Calculated properties

Tl3SiTe3 in P-1 / r²SCAN / atomic volume: 35 Å³/atom
Sc4Bi3Se in Cmmm / r2SCAN+rVV10 / modulus of rigidity: 42 GPa / elastic modulus: 105 GPa